Computed values

DFT (LDA) run on BN (No. 187), [1-100] axis strained by +3%, remaining dimensions unchanged (remark: doubtful) finished: direction-averaged hole mass mh (harmonic mean) = 1.281 m₀
DFT-r2SCAN run on YTaN2 (No. 156), P3m1 ordered phase, 38% dissimilar pairs finished: density ρ = 10.13 g/cm3, average nearest-neighbor distance ⟨dNN⟩ = 2.259 Å, length of lattice vector a = 3.203 Å, unit-cell parameter c = 21.97 Å
mBEEF run on Y6PbGe3Si4 (No. 1), (001)-plane biaxial strain: -4.5% finished: computed band gap Eg = 0.0 eV
DFT-PBEsol run on RbAlAsH (No. 186), with the lattice vectors of RbAlPH finished: bulk modulus K = 48 GPa
MACE-MPA-0 (machine-learned potential) run on Co3AgCu2 (P3m1) finished: volume per atom = 13 A^3/atom
DFT (LDA) run on Fe2Ni9Ge (P4/mmm) finished: density of states within about 0.4 eV of the Fermi energy = 0.887 states/eV per atom, spin polarisation in the vicinity of the Fermi level = -40.32 %, largest local magnetic moment (spin contribution) = 2.867 Bohr magnetons
WC run on NiAl2Cu5 (No. 47) finished: computed band gap Eg = 0.0 eV
HISS run on TaPd2Au (I4/mmm), on the lattice of TaPd2Cu finished: Debye characteristic temperature from elastic data = 349.7 K
DD-r2SCANH run on ordered Al0.8Ga0.2As (No. 82) finished: computed direct gap Eg,dir = 2.733 eV
PBEsol+SOC run on Co3Ga (No. 221) finished: magnetic moment = 1.0 μB/atom
optB88-vdW run on HfTi2PdNi3P4 (No. 6), at 4 GPa finished: density of states within about 0.4 eV of the Fermi energy = 0.376 states/eV per atom
DFT-r2SCAN run on Ti8CoIr (P21/m), +0.75% shear strain between [001] and [100] finished: average nearest-neighbor distance ⟨dNN⟩ = 2.618 Å, shortest center-to-vertex distance in the Co coordination polyhedron = 2.561 Å, longest Co–X distance (X = first-shell neighbor) = 2.596 Å
DFT (LDA) run on Mn2RuGaN (P4/mmm) finished: magnetic moment = 0.6 μB/atom
mBJ run on SbIn3S6 (No. 11) finished: computed direct gap Eg,dir = 2.336 eV
HSEsol run on MoRuCo (No. 11) finished: density of states within about 0.2 eV of the Fermi energy = 0.672 states/eV per atom
r2SCAN+D3(BJ) run on NbWS2Se2 (No. 6), (001)-plane biaxial strain: +0.8% finished: density of states within about 0.4 eV of the Fermi energy = 0.344 states/eV per atom, ΔE vs. the undeformed cell = 1.803 meV/atom, average in-plane normal stress (+ tensile, − compressive) = 1.934 GPa